According to harmonic transition-state theory on RPBE//rev-vdW-DF2, the reaction (CH3)3CNH2* → CH3C(CH2)(CH3)NH2* + H* on Rh(111) precovered with 1.9 acac per nm² (1.57 nm² cell, acac: acetylacetonate) (remark: any barrier to entering the layer is left out; may be too fast, as any rise to the separated fragments isn't counted) has a log10 of the reaction probability per collision from the gas (300 °C, if the layer doesn't block it) of -14.0.

According to harmonic transition-state theory on rev-vdW-DF2, the reaction HCOOH* → COOH* + H* on Ru(0001) precovered with 2.9 tmm per nm² (1.02 nm² cell, tmm: trimethylenemethane) (remark: this method missed its lab check on clean surfaces' barriers; the barrier may be far too high, as the top wasn't joined to the reactant; any barrier to entering the layer is left out; no saddle, as the path falls straight to the products) has a log10 of the reaction probability per collision from the gas (300 °C, if the layer doesn't block it) of -4.3.